First-principles data

Ti2VO6 [P4_2/mnm, No. 136], neutral Ti-site vacancy (v_Ti), supercell size: 36 atoms by GAM → net μ_spin per cell 0.000 μ_B, maximum spin magnetic moment on a single atom 0.000 μ_B
Ta3Al [Cmcm], (001) surface, 7.0 Å film by r2SCAN → E_vac − EF 4.79 eV
Mg14NbCu [P-6m2, No. 187] by AM05 → D(E) averaged from about 0.4 eV below to about 0.4 eV above EF 0.469 states/eV per atom
Pd3AuTe8 [C2/m, No. 12] by TM → D(E) averaged from about 0.4 eV below to about 0.4 eV above EF 0.511 states/eV per atom
Fe2Ni3Cu [P4/mmm, No. 123], (110) facet, 7.0 Å slab by N12 → D(E) averaged from about 0.2 eV below to about 0.2 eV above EF 1.042 states/eV per atom, degree of spin polarisation around EF -70.90 %, maximum spin magnetic moment on a single atom 2.848 μ_B
delafossite YCuO2 [R-3m, No. 166], substitutional Ga on the Cu site (Ga_Cu), 1 in every 13 substituted by DD-r2SCANH → calculated maximum gap around the Fermi energy 2.785 eV, calculated HOMO-LUMO gap 2.785 eV; vs measured: undoped YCuO2 (phase not stated): optical gap 3.5 eV
Sr3CaS4 [Cmmm], N substituting for S (next to 1 Ca and 5 Sr), 1 in 16 by HSE06 (remark: doubtful: two programs disagree under PBEsol) → maximum spin magnetic moment on a single atom 0.869 μ_B
MgSc14Hf [P4/mmm, No. 123], neutral Sc-site vacancy (V_Sc) (site 4 of 5), supercell size: 32 atoms by HSEsol → D(E) averaged from about 0.4 eV below to about 0.4 eV above EF 1.220 states/eV per atom
SnN2 [Pa-3], (001) surface, 5.1 Å film by HSE12s → valence band maximum below the vacuum level 4.67 eV
Sr2Sc2Bi2S [I4/mmm, No. 139], (100) facet, 7.3 Å slab by HISS → calculated Eg 0.00 eV
Y3Ag3SnSe8 [R-3m, No. 166], substitutional Cd on the Ag site (Cd_Ag), 1 in every 6 substituted by PBEsol → D(E) averaged from about 0.4 eV below to about 0.4 eV above EF 0.119 states/eV per atom
ScNiSn [P-62m, No. 189], (10-10) facet, 12.3 Å slab by BEEF-vdW → E_vac − EF 3.86 eV